Simulation summary

B2 FeCo [No. 221], Ge-for-Fe substitution, 1 out of 16 by DFT (PBEsol) => electronic DOS in a window of about ±0.4 eV centered on the Fermi energy 0.888 states/eV per atom, spin polarisation in the vicinity of the Fermi level -61.91 %, net spin magnetic moment per cell 67.44 μ_B, highest spin moment of any atom 2.735 μ_B
SrPtAs [I41md], Y substituting for Sr, 1 in 10 by r2SCAN meta-GGA => electronic DOS in a window of about ±0.4 eV centered on the Fermi energy 0.365 states/eV per atom
Ti4CaO8 [No. 166] by MS-B86bl => electronic DOS in a window of about ±0.4 eV centered on the Fermi energy 0.487 states/eV per atom
Mo2Ti2S7Te [No. 156], In-for-Ti substitution (3-fold site), 1 out of 8 by r2SCAN+D3(BJ) => electronic DOS in a window of about ±0.4 eV centered on the Fermi energy 0.273 states/eV per atom, spin polarisation in the vicinity of the Fermi level 5.12 %, net spin magnetic moment per cell 1.403 μ_B, highest spin moment of any atom 0.293 μ_B
SrIr2GaSn [Cmme] by r2SCAN+SOC => electronic DOS in a window of about ±0.4 eV centered on the Fermi energy 0.432 states/eV per atom
GaBaP2O8 [No. 147], Sb-for-P substitution, 1 out of 6 by DFT (PBEsol) => electronic DOS in a window of about ±0.4 eV centered on the Fermi energy 0.695 states/eV per atom
NiLaGe [No. 129], neutral La self-interstitial, 24-atom supercell by MS-B86bl => electronic DOS in a window of about ±0.4 eV centered on the Fermi energy 0.705 states/eV per atom
WMo5N3 [P3m1], neutral Mo-on-W antisite, 36-atom cell by HSE06 hybrid DFT => electronic DOS in a window of about ±0.4 eV centered on the Fermi energy 0.412 states/eV per atom